Calculated properties

Within DFT-r2SCAN, Fe2Mn3SiC (#227) is found to have a formation enthalpy of -0.13 eV atom⁻¹.
delafossite FeCuO2 (#166) was studied in r2SCAN+U+rVV10, where its formation enthalpy equals -1.26 eV atom⁻¹. As measured, it has a formation enthalpy of -127.3 kcal/mol (single crystal, 298 K).
Within DFT-r2SCAN, ZnY8Ba3O16 (#115) is found to have a formation enthalpy of -3.43 eV atom⁻¹.
Within DFT-r2SCAN, KAg(NO3)F (P212121) is found to have a formation enthalpy of -1.06 eV atom⁻¹.
Within DFT-r2SCAN, TiPdF6 (#225) is found to have a formation enthalpy of -2.81 eV atom⁻¹.
FeBiSr2O6 (#36) was studied in r2SCAN+U, where its formation enthalpy equals -2.04 eV atom⁻¹.
PtRh2La3 (#15) was studied in DFT-r2SCAN, where its formation enthalpy equals -0.95 eV atom⁻¹.
MgRu (C2) was studied in DFT-r2SCAN, where its formation enthalpy equals -0.06 eV atom⁻¹.
SrTiNb2N5 (P21/m) was studied in DFT-r2SCAN, where its formation enthalpy equals -1.39 eV atom⁻¹.
Within r2SCAN+rVV10, Rb10MnGa3Al6O24H4 (#1) is found to have a formation enthalpy of -2.26 eV atom⁻¹.
Within DFT-r2SCAN, L10 PtNi is found to have a formation enthalpy of -0.13 eV atom⁻¹. Measurements on Pt0.5Ni0.5 (alloy, Fm-3m) find a formation enthalpy of -9.264 kJ/mol (298 K, solid solution, from solid Pt and Ni).
Mg4La3Sb5O21 (#5) was studied in r2SCAN+U, where its formation enthalpy equals -2.55 eV atom⁻¹.
Within DFT-r2SCAN, ZnGeO2 (#160) is found to have a formation enthalpy of -1.23 eV atom⁻¹.
Within DFT-r2SCAN, PtSi2O6 (#14) is found to have a formation enthalpy of -2.15 eV atom⁻¹.
Within DFT-r2SCAN, ClF6 (#229) is found to have a formation enthalpy of -0.54 eV atom⁻¹.
Within r2SCAN+U, TiScMnO5 (#36) is found to have a formation enthalpy of -3.07 eV atom⁻¹.